Simulation summary

Task: estimate the r2SCAN result for interstitially incorporated Li in amorphous Si<sub>2</sub>N<sub>2</sub>O (charge state q = +1, arithmetic mean over cells) (remark: not checked against measurements; a learned potential made the glass; may be too low, as a lower state was found; the guest binds to a flaw of the glass in some cells).
Answer: activation barrier for moving 10 Å from the ground-state site 1.34 eV

Q: What does r2SCAN give for interstitially incorporated Rb in amorphous Al<sub>2</sub>O<sub>3</sub> (charge state q = +1, arithmetic mean over cells) (remark: not checked against measurements; a learned potential made the glass; a lower path may be missing)?
A: The activation barrier for moving 10 Å from the ground-state site is 4.91 eV.

Q: What does DD-PBE0 on r²SCAN geometries give for an extra Co atom in porous organosilicate glass (SiCOH) with two methyl groups to three Si (charge state q = 0, arithmetic mean over cells) (remark: not checked against measurements; the glass is a bond-switching model; charge or spin leaves the guest in some cells; a saddle is unconfirmed; a lower path may be missing; an electronic state is unsure)?
A: The activation barrier for moving 10 Å from the ground-state site is 2.72 eV.

Q: What does PBEsol on r²SCAN geometries give for an extra Cu atom in amorphous TiO2 (charge +2, mean over cells) (remark: not checked against measurements; a learned potential made the glass; a lower path may be missing)?
A: The activation barrier for moving 10 Å from the ground-state site is 1.62 eV.

Q: What does r²SCAN+rVV10 on r²SCAN geometries give for a single added Cu atom in borophosphosilicate glass of composition B:P:Si = 3:2:14 (charge state q = 0, arithmetic mean over cells) (remark: not checked against measurements; the glass is a bond-switching model; charge or spin leaves the guest in some cells)?
A: The activation barrier for moving 10 Å from the ground-state site is 1.11 eV.

Task: estimate the r²SCAN+rVV10 on r²SCAN geometries result for interstitially incorporated Al in amorphous MgAl<sub>2</sub>O<sub>4</sub> (charge state q = +3, arithmetic mean over cells) (remark: not checked against measurements; a learned potential made the glass; a lower path may be missing).
Answer: activation barrier for moving 10 Å from the ground-state site 3.59 eV

Task: estimate the r²SCAN+rVV10 on r²SCAN geometries result for interstitially incorporated Cu in amorphous WO<sub>3</sub> (charge state q = +2, arithmetic mean over cells) (remark: not checked against measurements; a learned potential made the glass; a lower path may be missing).
Answer: activation barrier for moving 10 Å from the ground-state site 1.88 eV

Task: estimate the DD-PBE0 on r²SCAN geometries result for an extra Al atom in amorphous GeO2 (charge +1, mean over cells) (remark: not checked against measurements; a learned potential made the glass; a lower path may be missing).
Answer: activation barrier for moving 10 Å from the ground-state site 4.24 eV